Computed values

At the optB88-vdW//rev-vdW-DF2 level, the reaction Al(N(CH3)2)I* → Al(N(CH3)2)* + I* on Al/Cu-terminated θ-CuAl2(101) (remark: this method puts whole depositions too far uphill) shows a reaction energy at infinite separation of the adsorbed species of 0.09 eV.